First-principles data

We ran hybrid DFT (HSE06) on a Ta-for-Al substitution in w-AlN (charge 0, spin 1, about C3v symmetry, nucleus: N with 4 Al at 1.92 to 1.97 Å and 1 Ta at 2.65 Å, 2.65 Å from the atom with the most spin) and found that its PAW-sphere p spin population of the atom is 0.002 electrons.
We ran hybrid DFT (HSE06) on C on O's site next to Nb on Hf's site in monoclinic HfO2 (P21/c) (charge +2, spin 1/2, on the O site with 3 Hf at a mean 2.08 Å, about C1 symmetry, nucleus: O with 1 Nb at 1.99 Å and 2 Hf at 2.12 to 2.20 Å, 2.59 Å from the atom with the most spin) and found that its PAW-sphere p spin population of the atom is 0.048 electrons.
We ran hybrid DFT (HSE06) on the Cl–F complex (Cl_O–Fᵢ) in monoclinic ZrO₂ (charge +1, spin 1/2, on the O site with 3 Zr at a mean 2.09 Å, about C1 symmetry, nucleus: O with 3 Zr at 2.18 to 2.37 Å and 1 Cl at 2.21 Å, with the most spin) (remark: this charge is never the stable one) and found that its PAW-sphere p spin population of the atom is 0.571 electrons.
We ran hybrid DFT (HSE06) on the Hf–N complex (Hf_Al–N_O) in corundum (Al₂O₃) (charge -1, spin 1/2, about C1 symmetry, nucleus: N with 3 Al at 1.82 to 1.92 Å and 1 Hf at 2.05 Å, part of the defect, 2.05 Å from the atom with the most spin) and found that its PAW-sphere p spin population of the atom is -0.007 electrons.